Computed values

Crystal	Case	Method	Remark	v_doped/v_undoped (band velocity at the Fermi surface, supercell folding corrected)	Unfolded spectral weight at the Fermi wave vector kF [%]	Projection of the band onto B atoms at the Fermi surface [%]	Replaced-atom character of the undoped band at the Fermi surface [%]
Si (Fd-3m) with B on 1.56% of the Si sites (7.7×10²⁰ cm⁻³)	periodic array of neutral dopants, at the undoped r2SCAN lattice, no spin-orbit coupling	HSE06 on r2SCAN geometries	not checked against measurements	1	99	2.1	1.6